{"compound": "Fr2CuF5", "space_group": "P4/mmm", "method": "HSE06", "D(E) averaged from about 0.4 eV below to about 0.4 eV above EF [states/eV per atom]": 0.000, "maximum site-projected spin moment [Bohr magnetons]": 1.305}
{"compound": "TiIr2", "space_group": "Cmmm", "method": "optB88-vdW", "calculated E_gap [eV]": 0.00}
{"compound": "ordered In0.25Al0.75As", "space_group": "P3m1", "method": "r²SCAN", "volume [Å3/atom]": 24.2}
{"compound": "RhCu5Al6", "space_group": "Cmmm", "system": "(0 1 0) face, 12.6 Å film", "method": "HISS", "calculated E_gap [eV]": 0.00}